Calculated properties

formula; case; method; remark; result
otherwise H-covered Si(110); reaction GeH3SiH3(g) → GeH2SiH3* + H* (dissociative adsorption) at two bonded surface atoms (bare Si and bare Si), 1.25 nm² cell; HSE06-D3(BJ)//r2SCAN+rVV10 with a ωB97M-V cluster correction; not checked against measurements; "binding energy of the reactant to the surface (negative if bound) -0.60 eV; reaction energy relative to the separated reactants -2.65 eV"
SiO₂(101) (α-cristobalite) with a surface hydroxyl density of 4.9 nm⁻² in the form of single silanols; etch step (*O)3SiF + HF(g) → (*O)2SiF2 + *OH (HF breaking the Si-O back bond), 1.63 nm² supercell; ωB97M-V//r2SCAN+rVV10 with a CCSD(T) cluster correction; not checked against measurements; "adsorption energy E_ads prior to reaction, with negative values for exothermic adsorption -0.60 eV; reaction energy from the separated reactants to the product 0.17 eV"